First-principles data

r²SCAN, with a core hole gives hexagonal ScReC<sub>2</sub> (P6<sub>3</sub>/mmc) (element: Re) a mean Re 4f7/2 BE (with core hole) of 42.47 eV and a maximum Re 4f7/2 BE difference between sites of 0.00 eV.